Sc3InO6 in Ia-3 by HSE06 => calculated smallest valence-to-conduction band separation at the same k-point 4.76 eV
SOF2 (thionyl difluoride) in P21 by HSE06+D3 => calculated smallest valence-to-conduction band separation at the same k-point 7.36 eV, mass density 2.11 g/cc
Ca2HgCdS4 in R-3m by HSE06 => calculated smallest valence-to-conduction band separation at the same k-point 2.68 eV
BeRe2O8 (beryllium perrhenate) in P-3m1 by HSE06 => calculated smallest valence-to-conduction band separation at the same k-point 5.08 eV